First-principles data

* MnFeBi in P-62m, #189: SCAN net magnetic moment 2.19 μB/atom